a V_O–F complex near the Al₂O₃/4H-SiC(0001) interface (0.8 Å inside the amorphous Al₂O₃ layer from interface 1, which it forms with the Si face ((0001)) of 4H-SiC) was studied in HSE06 hybrid DFT (remark: one site in one model; shallow levels aren't counted; includes a wider rearrangement of the stack), where its stable charge state at the VBM of 4H-SiC equals 1 e and its equilibrium defect charge with E_F aligned to the bottom of the conduction band of 4H-SiC equals -1 e.

interstitial carbon close to the interface of SiO₂ with the (11̄00) face of 4H-SiC (2.4 Å from interface 1 inside 4H-SiC, 1 C + 2 Si bonds in charge state +2, 1 C + 3 Si in charge state -2) was studied in r2SCAN meta-GGA (remark: one site in one model; shallow levels aren't counted; the defect moves or rebonds away from this site; its depth differs with its charge), where its stable charge state at the VBM of 4H-SiC equals 2 e and its equilibrium defect charge with E_F aligned to the bottom of the conduction band of 4H-SiC equals -2 e.